DFT results

* uranium cobalt germanide (UCo₂Ge₂) in I4/mmm, +2.4% isotropic strain within the (001) plane: GGA-PBEsol (remark: doubtful) magnetic moment 0.6 μB per atom
* intermetallic LaCoZn₃ in Pm3̄m, at 10 GPa: GGA-PBEsol magnetic moment 0.0 μB per atom